At the PBE0-D3(BJ) level, gaseous [CdH2]2 shows a closest Cd-H separation between the central atom and its ligands of 1.672 Å, a longest Cd-H bond length, centre to ligand of 1.740 Å, a partial charge on the central Cd from IAO population analysis of 1.05 e, a Bader charge of the central Cd atom of 0.67 e and a separation of the two central atoms of 3.009 Å.